Computed values

[r2SCAN+rVV10] monoclinic Ge2BiSbTe5 [Cm, #8], -2.25% equibiaxial strain in (001), other strain components zero: calculated direct band gap = 0.308 eV